At the r2SCAN+rVV10 level, one Kr atom in amorphous SiO₂ (densified) (energetically preferred site in one glass model, centered 2.95 Å from the nearest atom of the unperturbed network, closest approach Kr–O at 3.03 Å, guest at rest) (remark: the glass is a bond-switching model) shows a rigid-host harmonic ω_max of the guest of 110 cm-1, a guest harm. vib. freq. (2nd highest, glass fixed) of 80 cm-1 and a 3rd highest harmonic vibrational wavenumber of the guest in the rigid glass of 50 cm-1.